DFT results

PBEsol gives ErPt5 [P6/mmm, No. 191] (remark: doubtful) an electronic DOS in a window of about ±0.2 eV centered on the Fermi energy of 1.421 states/eV per atom.
HSE06 predicts that hexagonal tungsten monocarbide [P-6m2, No. 187] (+2.25% shear, axes [0001] and [11-20]) has an electronic DOS in a window of about ±0.2 eV centered on the Fermi energy of 0.090 states/eV per atom, a total energy per atom referenced to zero strain of 5.566 meV per atom and a shear stress component of 7.704 GPa.
PBEsol predicts that Ti2ZrVGe2 [P-4m2, No. 115] (-1.5% (001) biaxial strain) has an electronic DOS in a window of about ±0.2 eV centered on the Fermi energy of 0.825 states/eV per atom, a total energy per atom referenced to zero strain of 6.191 meV per atom and a half-trace of the in-plane stress tensor (compression negative) of -4.270 GPa.
BEEF-vdW gives CuAl2-type Ta2Ni [I4/mcm] (-3% biaxial strain in the (001) plane) an electronic DOS in a window of about ±0.2 eV centered on the Fermi energy of 1.120 states/eV per atom, a total energy per atom referenced to zero strain of 38.74 meV per atom and a half-trace of the in-plane stress tensor (compression negative) of -12.91 GPa.